First-principles data

With GGA-PBEsol, we obtain for the (0001) intermetallic Nb2W5 surface [#166] (6.4 Å film) a density of states within about 0.2 eV of the Fermi energy of 1.073 states/eV per atom.

With GGA-PBEsol, we obtain for the (110) intermetallic Y4IrAg3 surface [#123] (12.4 Å film) (remark: doubtful) a density of states within about 0.2 eV of the Fermi energy of 0.756 states/eV per atom.